According to PBE0-D3(BJ)//ωB97X-D3(BJ), the gas-phase dissociative electron attachment e⁻ + Ge(OH)(dmap) → Ge(OH)⁻ + dmap (dmap: 1-dimethylamino-2-propoxo) (remark: not checked against measurements) has a 0 K thermochemical limit for the reaction of 3.57 eV.
According to B2GP-PLYP-D3(BJ)//ωB97X-D3(BJ), the gas-phase reaction e + RuCl₂(CO) → RuCl(CO) + Cl⁺ + 2e (remark: not checked against measurements; a ground state's spin is unsure) has a 0 K thermochemical limit for the reaction of 16.23 eV.
According to ωB97M-V//ωB97X-D3(BJ), the gas-phase dissociative electron attachment e⁻ + GaH(NMe2)2 → Ga(NMe2)2 + H⁻ (remark: not checked against measurements) has a 0 K thermochemical limit for the reaction of 2.74 eV.
According to B2GP-PLYP-D3(BJ)//ωB97X-D3(BJ), the gas-phase dissociative electron attachment e⁻ + Cu(dmap)2 → Cu(dmap)⁻ + dmap (dmap: 1-dimethylamino-2-propoxo) (remark: not checked against measurements) has a 0 K thermochemical limit for the reaction of 2.97 eV.
At the CCSD(T)//ωB97X-D3(BJ) level, As–F bond cleavage on electron attachment to gas-phase AsF giving F⁻ and neutral As (remark: not checked against measurements) shows a 0 K thermochemical limit for the reaction of 0.76 eV.
At the r²SCAN-D4//ωB97X-D3(BJ) level, the gas-phase reaction e + SbO₂Cl → SbO₂ + Cl⁺ + 2e (remark: not checked against measurements) shows a 0 K thermochemical limit for the reaction of 15.58 eV.
At the ωB97M-V//ωB97X-D3(BJ) level, the gas-phase reaction e + ZnHI → ZnI + H⁺ + 2e (remark: not checked against measurements) shows a 0 K thermochemical limit for the reaction of 16.73 eV.
According to r²SCAN-D4//ωB97X-D3(BJ), the gas-phase dissociative electron attachment e⁻ + SnFI3 → SnI3 + F⁻ (remark: not checked against measurements) has a 0 K thermochemical limit for the reaction of 1.10 eV.